Computed values

SrV3O7 [Pmmn]; r2SCAN+U; density ρ 3.92 g/cm³; energy above the convex hull of competing phases 10 meV atom⁻¹
hexagonal neodymium iron phosphide (Nd₂Fe₁₂P₇) [P6̄, hexagonal]; r2SCAN meta-GGA; density ρ 7.05 g/cm³; energy above the convex hull of competing phases 69 meV atom⁻¹; Fermi-level density of states 0.51 per eV per atom
cubic intermetallic HfMnNi₆ [Fm3̄m, cubic]; r2SCAN meta-GGA; density ρ 10.18 g/cm³; energy above the convex hull of competing phases 69 meV atom⁻¹; atomisation energy per atom 4.97 eV atom⁻¹; Fermi-level density of states 0.48 per eV per atom
monoclinic zirconium titanium oxide (ZrTi₂O₆) [C2/m, monoclinic]; r2SCAN meta-GGA; density ρ 4.52 g/cm³; energy above the convex hull of competing phases 51 meV atom⁻¹; atomisation energy per atom 6.98 eV atom⁻¹; vs observed: ZrTi2O6 (srilankite, Pbcn): density = 4.77 g/cm³